CuAl3Ga2O8 in Imm2, orthorhombic by HSE06 -> electron effective mass 0.34 m_0
MgCdZn3O5 in Imm2 by rSCAN -> electron effective mass 0.21 m_0
BeZn3TeS3 in R3m, rhombohedral by GAM -> electron effective mass 0.24 m_0
MgIn2SiO6 in R3 by PBEsol -> electron effective mass 0.28 m_0
Cs2NaAlBr3F3 in Fmm2 by HSE06 -> electron effective mass 0.45 m_0
CsZnSb in R3m by PBEsol (remark: doubtful) -> electron effective mass 0.05 m_0
CsCuC2 in P4/mmm, tetragonal by SG4 -> electron effective mass 0.45 m_0
Rb4AuI3 in Cmmm by PBEsol -> electron effective mass 0.81 m_0
Rb4HCl2Br in P2/m, monoclinic by r2SCAN+D4 (remark: doubtful) -> electron effective mass 1.02 m_0
Rb2CaCdF6 in Fm-3m, cubic by AK13 -> electron effective mass 1.03 m_0
In6GaAlP8 in R3m, rhombohedral by r2SCAN -> electron effective mass 0.13 m_0
Ag4Sn2Se3STe2 in P1, triclinic by HSE06 -> electron effective mass 0.11 m_0
Mg4ZnS5 in R3m, rhombohedral by r2SCAN -> electron effective mass 0.27 m_0
Fr2PIBr4 in I4mm, tetragonal by PBEsol -> electron effective mass 0.80 m_0
Y3H3I2ClBr3 in Cm, monoclinic by r2SCAN+D3(BJ) (remark: doubtful) -> electron effective mass 1.07 m_0
SnGe2STe2 in P3m1, trigonal by PBEsol -> electron effective mass 0.17 m_0
Li5HBr3F in Cm, monoclinic by r2SCAN (remark: doubtful) -> electron effective mass 1.18 m_0
RbLi2As in R-3m, rhombohedral by PBEsol -> electron effective mass 0.16 m_0
Ba2HfPdO6 in Fm-3m, cubic by optB88-vdW (remark: doubtful) -> electron effective mass 0.42 m_0
MgGa2Se4 in I-42m, tetragonal by r2SCAN -> electron effective mass 0.17 m_0
K2SrCdCl6 in Fm-3m, cubic by PBEsol -> electron effective mass 0.38 m_0
AlGe3C3N in Pm, monoclinic by HISS -> electron effective mass 0.40 m_0
Mg2La2CuAgP4 in Cm, monoclinic by PBEsol (remark: doubtful) -> electron effective mass 0.46 m_0
MgCd4ZnO6 in Pm, monoclinic by PBEsol -> electron effective mass 0.18 m_0